Simulation summary

## CrB-type calcium monosilicide, 4 GPa
LDA results
N(E) within ~0.2 eV of E$_{F}$: 0.462 states/eV per atom

## CdSnSe2 (P4mm), on the lattice of CdSnS2
LDA results
N(E) within ~0.2 eV of E$_{F}$: 0.330 states/eV per atom

## δ-tantalum nitride
rSCAN results
N(E) within ~0.2 eV of E$_{F}$: 0.401 states/eV per atom

## ScGaTe$_{2}$H$_{2}$ (Pmm2)
LDA results
remark: doubtful: the k-mesh, or the interpolation on it, may be too coarse
N(E) within ~0.2 eV of E$_{F}$: 0.214 states/eV per atom

## SrNbO3 (P4/mbm)
LAK results
N(E) within ~0.2 eV of E$_{F}$: 0.246 states/eV per atom

## CaF2-type platinum dialuminide, +2% equibiaxial strain in (001), other strain components zero
PBEsol+SOC results
N(E) within ~0.2 eV of E$_{F}$: 0.404 states/eV per atom
average band velocity magnitude at E$_{F}$: 9.281 10⁵ m/s

## AuAlBr$_{4}$ (R$\bar{3}$m)
rVV10 results
N(E) within ~0.2 eV of E$_{F}$: 1.011 states/eV per atom

## Ir3Pt (Imm2)
PBEsol results
N(E) within ~0.2 eV of E$_{F}$: 1.396 states/eV per atom
average band velocity magnitude at E$_{F}$: 3.521 10⁵ m/s

## WSiC$_{2}$ (P6$_{3}$mc)
revPBE results
N(E) within ~0.2 eV of E$_{F}$: 0.455 states/eV per atom

## Ni$_{3}$Cu$_{3}$Sn$_{2}$ (Pm)
PBEsol results
N(E) within ~0.2 eV of E$_{F}$: 0.521 states/eV per atom

## Ti$_{2}$SiGe (Pmmm), uniaxial ε_[100] = +1.6%, ε$_{⊥}$ = 0
PBEsol results
N(E) within ~0.2 eV of E$_{F}$: 0.591 states/eV per atom
elastic strain energy: 2.391 meV atom⁻¹
uniaxial tensile stress (negative in compression): 3.251 GPa

## titanium arsenide (TiAs) (P6$_{3}$/mmc), -1.5% uniaxial deformation along [1$\bar{1}$00]
LDA results
N(E) within ~0.2 eV of E$_{F}$: 0.399 states/eV per atom
elastic strain energy: 1.777 meV atom⁻¹
uniaxial tensile stress (negative in compression): -2.365 GPa

## diiron silicide (Fe$_{2}$Si) (P6$_{3}$/mmc)
revTPSS results
N(E) within ~0.2 eV of E$_{F}$: 0.845 states/eV per atom
DOS spin polarization near E$_{F}$: -42.64 %
maximum local spin moment: 2.132 μB

## W$_{3}$GeSi$_{5}$ (Fmm2), uniaxial ε_[001] = -3%, ε$_{⊥}$ = 0
WC results
remark: doubtful
N(E) within ~0.2 eV of E$_{F}$: 0.081 states/eV per atom

## copper gallium oxide (CuGaO$_{2}$) (P6$_{3}$/mmc), lattice parameters set to CuInO$_{2}$ values
PBE results
remark: doubtful
N(E) within ~0.2 eV of E$_{F}$: 0.061 states/eV per atom

## face-centered cubic palladium
optB88-vdW results
N(E) within ~0.2 eV of E$_{F}$: 2.231 states/eV per atom
average band velocity magnitude at E$_{F}$: 2.759 10⁵ m/s
Hill-averaged shear modulus G$_{H}$: 45.35 GPa
VRH Young's modulus: 125.0 GPa
C$_{11}$: 202.3 GPa
C$_{12}$: 154.1 GPa
experimental value: shear modulus = 43.5 GPa (fcc), Young's modulus = 123 GPa (polycrystal, conventional grain size), C11 = 226.2 GPa (280 K), C12 = 176.04 GPa (single crystal, 300 K)